DFT results

Crystal & Space group & Case & Functional & Result \\
\hline
Mo$_5$Al$_2$ intermetallic & No. 166 & same cell size and shape as Fe$_5$Al$_2$ & PBEsol+DMFT & largest screened d-shell local moment in the paramagnetic phase 0.081 Bohr magnetons; instantaneous d-shell moment (maximum over sites) 1.701 Bohr magnetons; m*/m$_{band}$ 1.081 \\
Mg$_3$Rh$_4$Ga intermetallic & No. 123 & - & PBEsol+DMFT & largest screened d-shell local moment in the paramagnetic phase 0.053 Bohr magnetons; instantaneous d-shell moment (maximum over sites) 1.102 Bohr magnetons; m*/m$_{band}$ 1.123 \\
CuAs$_2$O$_6$ & No. 2 & -2.4% [010] uniaxial strain & PBEsol+DMFT & largest screened d-shell local moment in the paramagnetic phase 0.843 Bohr magnetons; instantaneous d-shell moment (maximum over sites) 0.933 Bohr magnetons \\
Ti2AlN & P63/mmc & - & PBEsol+DMFT & largest screened d-shell local moment in the paramagnetic phase 0.087 Bohr magnetons; instantaneous d-shell moment (maximum over sites) 1.553 Bohr magnetons; m*/m$_{band}$ 1.165 \\
TaFe$_4$Hg intermetallic & No. 216 & - & PBEsol+DMFT & largest screened d-shell local moment in the paramagnetic phase 1.285 Bohr magnetons; instantaneous d-shell moment (maximum over sites) 2.130 Bohr magnetons; m*/m$_{band}$ 3.036 \\
Nb$_2$RuCo$_3$ intermetallic & No. 166 & - & PBEsol+DMFT & largest screened d-shell local moment in the paramagnetic phase 0.312 Bohr magnetons; instantaneous d-shell moment (maximum over sites) 1.753 Bohr magnetons; m*/m$_{band}$ 1.398 \\
yttrium nickel silicide Y$_2$Ni$_2$Si & No. 71 & - & PBEsol+DMFT & largest screened d-shell local moment in the paramagnetic phase 0.055 Bohr magnetons; instantaneous d-shell moment (maximum over sites) 0.999 Bohr magnetons; m*/m$_{band}$ 1.096 \\
Ti$_7$Fe$_4$Co$_2$ intermetallic & No. 12 & at 12 GPa & PBEsol+DMFT & largest screened d-shell local moment in the paramagnetic phase 0.310 Bohr magnetons; instantaneous d-shell moment (maximum over sites) 1.755 Bohr magnetons; m*/m$_{band}$ 1.320 \\
Mn$_3$Co$_4$Al intermetallic & No. 69 & - & PBEsol+DMFT & largest screened d-shell local moment in the paramagnetic phase 3.282 Bohr magnetons; instantaneous d-shell moment (maximum over sites) 3.495 Bohr magnetons \\
rutile MoO$_2$ & - & +0.75% (110) biaxial strain & PBEsol+DMFT & largest screened d-shell local moment in the paramagnetic phase 2.000 Bohr magnetons; instantaneous d-shell moment (maximum over sites) 2.390 Bohr magnetons \\
Co$_2$PtNi intermetallic & No. 51 & at 4 GPa & PBEsol+DMFT & largest screened d-shell local moment in the paramagnetic phase 0.896 Bohr magnetons; instantaneous d-shell moment (maximum over sites) 1.661 Bohr magnetons; m*/m$_{band}$ 2.226 \\
ruthenium oxide RuO$_2$ & No. 136 & - & PBEsol+DMFT & largest screened d-shell local moment in the paramagnetic phase 0.689 Bohr magnetons; instantaneous d-shell moment (maximum over sites) 1.673 Bohr magnetons; m*/m$_{band}$ 1.722 \\